crystal & space group & method & bulk modulus [GPa] \\
\hline
Ca2SnS4 & P21/m & r2SCAN+rVV10 & 60 \\
FeGaMoO$_{6}$ & #187 & r2SCAN+U & 107 \\
C15 ScIr$_{2}$ & - & r2SCAN meta-GGA & 236 \\
Sn$_{2}$ClF$_{3}$ & #198 & r2SCAN meta-GGA & 21 \\